Crystal; Space group; System; Method; Remark; Result
wurtzite indium arsenide; -; uniaxially strained by +2% along [0001]; HSE06 hybrid DFT; doubtful: the result may have an error that comes from the set-up or the analysis; "energy difference ΔE with respect to the unstrained lattice 3.565 meV per atom; uniaxial stress σ (positive in tension) 2.165 GPa"
Lu4ZrAg5; P4/mmm; +5.4% shear strain between [001] and [110]; SevenNet-0 (machine-learned potential); -; "energy difference ΔE with respect to the unstrained lattice 4.718 meV per atom; shear stress component 1.254 GPa"
RuCo2NiAl4; P4/mmm; +1.2% biaxial strain in the (100) plane; r2SCAN meta-GGA; doubtful; "energy difference ΔE with respect to the unstrained lattice 3.728 meV per atom; mean biaxial stress (tension positive) 4.055 GPa"
Zn2LaBiO6; No. 148; shear strain of +1.8% between the [11-20] and [1-100] directions; r2SCAN meta-GGA; -; "energy difference ΔE with respect to the unstrained lattice 0.843 meV per atom; shear stress component 1.049 GPa"
CdHgSeTe; Pmm2; +1% biaxial strain in the (010) plane; vdW-DF2; -; "energy difference ΔE with respect to the unstrained lattice 1.258 meV per atom; mean biaxial stress (tension positive) 0.560 GPa"
La4AsPTe2; Pmm2; -1% biaxial strain in the (001) plane; PET-MAD-S 1.6 (machine-learned potential); -; "energy difference ΔE with respect to the unstrained lattice 2.063 meV per atom; mean biaxial stress (tension positive) -1.066 GPa"
HfNiGa; No. 189; uniaxially strained by +1% along [0001]; MACE-MPA-0 (machine-learned potential); -; "energy difference ΔE with respect to the unstrained lattice 0.308 meV per atom; uniaxial stress σ (positive in tension) 0.628 GPa"
indium vanadate; No. 63; +1% isotropic strain within the (001) plane; DFT (PBEsol); -; "energy difference ΔE with respect to the unstrained lattice 1.454 meV per atom; mean biaxial stress (tension positive) 1.715 GPa"
Cs4CdZnGe2; No. 12; +3% isotropic strain within the (001) plane; DFT (PBEsol); -; "energy difference ΔE with respect to the unstrained lattice 4.411 meV per atom; mean biaxial stress (tension positive) 0.599 GPa"
cesium sodium scandium chloride double perovskite; No. 225; -1% isotropic strain within the (001) plane; rSCAN; -; "energy difference ΔE with respect to the unstrained lattice 1.710 meV per atom; mean biaxial stress (tension positive) -0.573 GPa"
CdCoF5; Immm; +3.6% shear strain between [010] and [001]; SevenNet-l3i5 (machine-learned potential); -; "energy difference ΔE with respect to the unstrained lattice 0.544 meV per atom; shear stress component 0.333 GPa"
Ca4Sn2S3O5; Pm; -1% biaxial strain in the (001) plane; r2SCAN meta-GGA; -; "energy difference ΔE with respect to the unstrained lattice 1.884 meV per atom; mean biaxial stress (tension positive) -1.585 GPa"